First-principles data

LDA predicts that a neutral Li vacancy in K2LiAlH6 (Fm-3m) (40-atom cell) has a calculated widest gap near the Fermi level of 2.341 eV and a calculated gap between filled and empty levels of 0.000 eV. WC predicts that substitutional sulfur on the chlorine site in Cs4HClBr2 (P2/m, No. 10) (1 in 4) has a calculated widest gap near the Fermi level of 3.526 eV and a calculated gap between filled and empty levels of 0.000 eV. HSE gives substitutional cadmium on the gallium site (site 2 of 5) in ordered In0.375Ga0.625P0.875As0.125 (Cm, No. 8) (1 in 10) a calculated widest gap near the Fermi level of 1.484 eV and a calculated gap between filled and empty levels of 0.000 eV. HLE17 predicts that Cd3ZnSe4 (Amm2) has a calculated widest gap near the Fermi level of 1.538 eV and a calculated gap between filled and empty levels of 1.538 eV.